Calculations on free holes in F6 Ir1 Sc1 (space group R-3, rhombohedral) with HSE06 + SOC (remark: The holes are so heavy that they may hop rather than move in bands, which the calculation assumes) yield a thermopower at 900 K for a doping level of 1e+18 cm⁻³ of 837 μV/K, a thermopower at 900 K for a doping level of 1e+19 cm⁻³ of 639 μV/K, a thermopower at 900 K for a doping level of 1e+20 cm⁻³ of 440 μV/K and a thermopower at 900 K for a doping level of 1e+21 cm⁻³ of 239 μV/K.

With HSE06 + SOC, we obtain for n-type carriers in Mg2 N4 Sr1 W1 (space group Pmn21, orthorhombic) a thermopower at 900 K for a doping level of 1e+18 cm⁻³ of -619 μV/K, a thermopower at 900 K for a doping level of 1e+19 cm⁻³ of -421 μV/K, a thermopower at 900 K for a doping level of 1e+20 cm⁻³ of -228 μV/K and a thermopower at 900 K for a doping level of 1e+21 cm⁻³ of -74 μV/K.

Calculations on holes in Be2SnSiP4 (space group I-4) with HSE06 + SOC yield a thermopower at 900 K for a doping level of 1e+18 cm⁻³ of 647 μV/K, a thermopower at 900 K for a doping level of 1e+19 cm⁻³ of 450 μV/K, a thermopower at 900 K for a doping level of 1e+20 cm⁻³ of 262 μV/K and a thermopower at 900 K for a doping level of 1e+21 cm⁻³ of 117 μV/K.

Calculations on holes in Sr4Bi2O (space group I4/mmm) with r2SCAN + SOC (remark: The undoped crystal's own electrons and holes change the coefficient by 10 μV/K or more up to 10¹⁸ per cm³ at 900 K, and the second set's often at heavier doping and lower temperature too. Those values hang on the gap, and on giving electrons and holes the same relaxation time. r2SCAN usually makes a gap too narrow. HSE06 gives these bands a gap of 0.86 eV) yield a thermopower at 900 K for a doping level of 1e+18 cm⁻³ of 434 μV/K, a thermopower at 900 K for a doping level of 1e+19 cm⁻³ of 368 μV/K, a thermopower at 900 K for a doping level of 1e+20 cm⁻³ of 185 μV/K and a thermopower at 900 K for a doping level of 1e+21 cm⁻³ of 50 μV/K.

Calculations on free holes in Al2 Mg3 N4 (space group C2/c, monoclinic) with r2SCAN + SOC yield a thermopower at 900 K for a doping level of 1e+18 cm⁻³ of 788 μV/K, a thermopower at 900 K for a doping level of 1e+19 cm⁻³ of 589 μV/K, a thermopower at 900 K for a doping level of 1e+20 cm⁻³ of 392 μV/K and a thermopower at 900 K for a doping level of 1e+21 cm⁻³ of 199 μV/K.

With r2SCAN + SOC, we obtain for free holes in Cu1 Ge1 P1 S1 (space group R3m, rhombohedral) (remark: The undoped crystal's own electrons and holes change the coefficient by 10 μV/K or more up to 10¹⁹ per cm³ at 300 K, up to 10²⁰ at 600 K and up to 10²⁰ at 900 K, and the second set's often at heavier doping and lower temperature too. Those values, of which some even have their sign reversed, hang on the gap, and on giving electrons and holes the same relaxation time. r2SCAN usually makes a gap too narrow. HSE06 gives these bands a gap of 0.63 eV) a thermopower at 900 K for a doping level of 1e+18 cm⁻³ of -84 μV/K, a thermopower at 900 K for a doping level of 1e+19 cm⁻³ of -77 μV/K, a thermopower at 900 K for a doping level of 1e+20 cm⁻³ of -1 μV/K and a thermopower at 900 K for a doping level of 1e+21 cm⁻³ of 104 μV/K.

With r2SCAN + SOC, we obtain for holes in AuIrSe2 (space group R-3m) (remark: The undoped crystal's own electrons and holes change the coefficient by 10 μV/K or more up to 10¹⁸ per cm³ at 600 K and up to 10¹⁹ at 900 K, and the second set's often at heavier doping and lower temperature too. Those values, of which some even have their sign reversed, hang on the gap, and on giving electrons and holes the same relaxation time. r2SCAN usually makes a gap too narrow. HSE06 gives these bands a gap of 1.40 eV) a thermopower at 900 K for a doping level of 1e+18 cm⁻³ of -180 μV/K, a thermopower at 900 K for a doping level of 1e+19 cm⁻³ of 387 μV/K, a thermopower at 900 K for a doping level of 1e+20 cm⁻³ of 334 μV/K and a thermopower at 900 K for a doping level of 1e+21 cm⁻³ of 146 μV/K.

Calculations on electrons in AgZnAsO4 (space group I-4) with r2SCAN + SOC yield a thermopower at 900 K for a doping level of 1e+18 cm⁻³ of -505 μV/K, a thermopower at 900 K for a doping level of 1e+19 cm⁻³ of -310 μV/K and a thermopower at 900 K for a doping level of 1e+20 cm⁻³ of -134 μV/K.

Calculations on free holes in La2 O4 Zn1 (space group C2/m, monoclinic) with r2SCAN + SOC yield a thermopower at 900 K for a doping level of 1e+18 cm⁻³ of 843 μV/K, a thermopower at 900 K for a doping level of 1e+19 cm⁻³ of 645 μV/K, a thermopower at 900 K for a doping level of 1e+20 cm⁻³ of 447 μV/K and a thermopower at 900 K for a doping level of 1e+21 cm⁻³ of 250 μV/K.

With r2SCAN + SOC, we obtain for n-type carriers in O5 Sc2 Ti1 (space group Cmc21, orthorhombic) a thermopower at 900 K for a doping level of 1e+18 cm⁻³ of -815 μV/K, a thermopower at 900 K for a doping level of 1e+19 cm⁻³ of -616 μV/K, a thermopower at 900 K for a doping level of 1e+20 cm⁻³ of -418 μV/K and a thermopower at 900 K for a doping level of 1e+21 cm⁻³ of -218 μV/K.

With HSE06 + SOC, we obtain for n-type carriers in Al1 Ga1 Mg1 Se3 Te1 (space group P1, triclinic) a thermopower at 900 K for a doping level of 1e+18 cm⁻³ of -550 μV/K, a thermopower at 900 K for a doping level of 1e+19 cm⁻³ of -357 μV/K, a thermopower at 900 K for a doping level of 1e+20 cm⁻³ of -196 μV/K and a thermopower at 900 K for a doping level of 1e+21 cm⁻³ of -89 μV/K.

With r2SCAN + SOC, we obtain for electrons in TmSb (space group Fm-3m) (remark: The undoped crystal's own electrons and holes change the coefficient by 10 μV/K or more up to 10²⁰ per cm³ at 300 K, up to 10²¹ at 600 K and up to 10²¹ at 900 K, and the second set's often at heavier doping and lower temperature too. Those values hang on the overlap, and on giving electrons and holes the same relaxation time. r2SCAN can close a real gap. In the DFT code and without spin-orbit coupling, HSE06 gives these bands no gap) a thermopower at 900 K for a doping level of 1e+18 cm⁻³ of -18 μV/K, a thermopower at 900 K for a doping level of 1e+19 cm⁻³ of -19 μV/K, a thermopower at 900 K for a doping level of 1e+20 cm⁻³ of -20 μV/K and a thermopower at 900 K for a doping level of 1e+21 cm⁻³ of -27 μV/K.

With r2SCAN + SOC, we obtain for electrons in Pd3V2S8 (space group P-3m1) (remark: The undoped crystal's own electrons and holes change the coefficient by 10 μV/K or more up to 10¹⁸ per cm³ at 900 K, and the second set's often at heavier doping and lower temperature too. Those values hang on the gap, and on giving electrons and holes the same relaxation time. r2SCAN usually makes a gap too narrow. HSE06 gives these bands a gap of 1.71 eV) a thermopower at 900 K for a doping level of 1e+18 cm⁻³ of -429 μV/K, a thermopower at 900 K for a doping level of 1e+19 cm⁻³ of -492 μV/K, a thermopower at 900 K for a doping level of 1e+20 cm⁻³ of -304 μV/K and a thermopower at 900 K for a doping level of 1e+21 cm⁻³ of -124 μV/K.

With HSE06 + SOC, we obtain for free holes in Cd2 Mg1 O3 (space group Cmc21, orthorhombic) a thermopower at 900 K for a doping level of 1e+18 cm⁻³ of 856 μV/K, a thermopower at 900 K for a doping level of 1e+19 cm⁻³ of 658 μV/K, a thermopower at 900 K for a doping level of 1e+20 cm⁻³ of 460 μV/K and a thermopower at 900 K for a doping level of 1e+21 cm⁻³ of 268 μV/K.

With r2SCAN + SOC, we obtain for n-type carriers in Ba1 K4 O12 U3 (space group Im-3m, cubic) (remark: The undoped crystal's own electrons and holes change the coefficient by 10 μV/K or more up to 10¹⁸ per cm³ at 900 K, and the second set's often at heavier doping and lower temperature too. Those values hang on the gap, and on giving electrons and holes the same relaxation time. r2SCAN usually makes a gap too narrow; The electrons are so heavy that they may hop rather than move in bands, which the calculation assumes) a thermopower at 900 K for a doping level of 1e+18 cm⁻³ of -833 μV/K, a thermopower at 900 K for a doping level of 1e+19 cm⁻³ of -703 μV/K, a thermopower at 900 K for a doping level of 1e+20 cm⁻³ of -506 μV/K and a thermopower at 900 K for a doping level of 1e+21 cm⁻³ of -310 μV/K.

Calculations on free holes in Ge2 Hf1 O8 Zr1 (space group I-4m2, tetragonal) with HSE06 + SOC yield a thermopower at 900 K for a doping level of 1e+18 cm⁻³ of 859 μV/K, a thermopower at 900 K for a doping level of 1e+19 cm⁻³ of 660 μV/K, a thermopower at 900 K for a doping level of 1e+20 cm⁻³ of 462 μV/K and a thermopower at 900 K for a doping level of 1e+21 cm⁻³ of 266 μV/K.

With r2SCAN + SOC, we obtain for n-type carriers in Cd1 Ga4 S1 Sb4 (space group R3m, rhombohedral) (remark: The undoped crystal's own electrons and holes change the coefficient by 10 μV/K or more up to 10¹⁸ per cm³ at 600 K and up to 10¹⁹ at 900 K, and the second set's often at heavier doping and lower temperature too. Those values hang on the gap, and on giving electrons and holes the same relaxation time. r2SCAN usually makes a gap too narrow. HSE06 gives these bands a gap of 0.55 eV) a thermopower at 900 K for a doping level of 1e+18 cm⁻³ of -141 μV/K, a thermopower at 900 K for a doping level of 1e+19 cm⁻³ of -198 μV/K and a thermopower at 900 K for a doping level of 1e+20 cm⁻³ of -155 μV/K.

With HSE06 + SOC, we obtain for n-type carriers in F2 K1 N1 O1 (space group Pnma, orthorhombic) (remark: The electrons are so heavy that they may hop rather than move in bands, which the calculation assumes) a thermopower at 900 K for a doping level of 1e+18 cm⁻³ of -841 μV/K, a thermopower at 900 K for a doping level of 1e+19 cm⁻³ of -642 μV/K, a thermopower at 900 K for a doping level of 1e+20 cm⁻³ of -444 μV/K and a thermopower at 900 K for a doping level of 1e+21 cm⁻³ of -245 μV/K.

With r2SCAN + SOC, we obtain for holes in GaGeTe (space group R-3m) (remark: The undoped crystal's own electrons and holes change the coefficient by 10 μV/K or more up to 10¹⁸ per cm³ at 600 K and up to 10¹⁹ at 900 K, and the second set's often at heavier doping and lower temperature too. Those values, of which some even have their sign reversed, hang on the gap, and on giving electrons and holes the same relaxation time. r2SCAN usually makes a gap too narrow. HSE06 gives these bands a gap of 0.80 eV) a thermopower at 900 K for a doping level of 1e+18 cm⁻³ of -17 μV/K, a thermopower at 900 K for a doping level of 1e+19 cm⁻³ of 247 μV/K and a thermopower at 900 K for a doping level of 1e+20 cm⁻³ of 134 μV/K.

Calculations on free holes in ordered Sr0.5Ca0.5F2 (space group R-3m, rhombohedral) with r2SCAN + SOC yield a thermopower at 900 K for a doping level of 1e+18 cm⁻³ of 886 μV/K, a thermopower at 900 K for a doping level of 1e+19 cm⁻³ of 688 μV/K, a thermopower at 900 K for a doping level of 1e+20 cm⁻³ of 490 μV/K and a thermopower at 900 K for a doping level of 1e+21 cm⁻³ of 292 μV/K.

With r2SCAN + SOC, we obtain for n-type carriers in strontium tellurate (space group Pbcn, orthorhombic) a thermopower at 900 K for a doping level of 1e+18 cm⁻³ of -565 μV/K, a thermopower at 900 K for a doping level of 1e+19 cm⁻³ of -368 μV/K, a thermopower at 900 K for a doping level of 1e+20 cm⁻³ of -182 μV/K and a thermopower at 900 K for a doping level of 1e+21 cm⁻³ of -53 μV/K.

Calculations on holes in K2PbCr2O8 (space group R-3m) with r2SCAN + SOC (remark: The holes are so heavy that they may hop rather than move in bands, which the calculation assumes) yield a thermopower at 900 K for a doping level of 1e+18 cm⁻³ of 833 μV/K, a thermopower at 900 K for a doping level of 1e+19 cm⁻³ of 634 μV/K, a thermopower at 900 K for a doping level of 1e+20 cm⁻³ of 436 μV/K and a thermopower at 900 K for a doping level of 1e+21 cm⁻³ of 234 μV/K.

With r2SCAN + SOC, we obtain for n-type carriers in I2 O15 S4 (space group P1, triclinic) a thermopower at 900 K for a doping level of 1e+18 cm⁻³ of -738 μV/K, a thermopower at 900 K for a doping level of 1e+19 cm⁻³ of -540 μV/K, a thermopower at 900 K for a doping level of 1e+20 cm⁻³ of -340 μV/K and a thermopower at 900 K for a doping level of 1e+21 cm⁻³ of -132 μV/K.

With r2SCAN+U + SOC, we obtain for n-type carriers in 2H-silver cobalt oxide a thermopower at 900 K for a doping level of 1e+18 cm⁻³ of -746 μV/K, a thermopower at 900 K for a doping level of 1e+19 cm⁻³ of -548 μV/K, a thermopower at 900 K for a doping level of 1e+20 cm⁻³ of -351 μV/K and a thermopower at 900 K for a doping level of 1e+21 cm⁻³ of -167 μV/K.